Computed values

1. trigonal ordered RhAl0.5In0.5 [P-3m1, trigonal]: LDA DOS within ~0.4 eV of EF 0.425 states/eV per atom
2. rhombohedral Rh-Pt-Cu compound Rh2Pt3Cu2 [R3m, rhombohedral], with the lattice vectors of Co2Pt3Cu2: GGA-PBEsol (remark: doubtful) DOS within ~0.2 eV of EF 1.175 states/eV per atom